BiAsSb₂S₃Te₃ (Pm), on the lattice of ScBiSb2S3Te3 | HSE06+D3(BJ) | R(589 nm) 54.99 % | refractive index n (λ = 589 nm) 5.672 | optical constant k at λ = 589 nm 2.427 | refractive index n (λ = 193 nm) 1.017 | optical constant k at λ = 193 nm 1.701